DFT results

crystal  symmetry  case  expt.  functional  remark  highest spin magnetic moment among all atomic sites [Bohr magnetons]
Fe$_{4}$P$_{2}$O$_{11}$  P$\bar{1}$  -  -  HSE06  not the ground state  4.277
Cs$_{2}$NaVF$_{6}$  R$\bar{3}$m  -  -  PBEsol  -  1.621
NiO  R-3m  -  ordered moment = 2 μB (rhombohedral, for Ni, neutron diffraction)  r2SCAN  -  1.589
CrMn$_{2}$InN  Cmmm  -  -  HSE06  -  3.284
Sr$_{2}$FeTaO$_{6}$  -  (010)-oriented film, slab thickness of about 11 Å  -  HISS  not the ground state  4.178
ZnTiNb2O8  P2  neutral Ti-on-Nb antisite (4-fold site), 24-atom cell  -  AM05  doubtful: the cell's symmetry or starting geometry may have kept it from a lower structure  0.174
IrCo$_{5}$Ni$_{4}$  P3m1  -  -  PBEsol  -  1.703
NaBe$_{4}$As$_{3}$  P4/mmm  neutral H at an interstitial site (H$_{\mathrm{i}}$), 64 atoms per supercell  -  HSE06  doubtful: differences from other cells or methods may come from unequal k-meshes, smearings or other settings  0.278
Ba2Fe2OSe2F2  I4/mmm  -  -  HISS  -  3.523
Ca$_{2}$Ru$_{3}$O$_{8}$(110) surface  C2/m  thickness t = 9.9 Å  -  HSE03  -  1.322
TiMn2S6  P-3m1  -  -  HSE06  -  3.527
RbHg2InTe4  I222  neutral Hg-on-In antisite, 32-atom cell  -  TASK  -  0.113